First-principles data

formula, symmetry, method, computed largest Eg near the Fermi energy [eV], computed highest occupied to lowest unoccupied eigenvalue gap [eV]
MgScZrIr, F-43m, HISS, 0.472, 0.472